Calculated properties

| Compound | Space group | Theory | Volume [Å³ per atom] |
|---|---|---|---|
| C28H26Ge2 | P-1, triclinic | HSE06+D3 | 10.8 |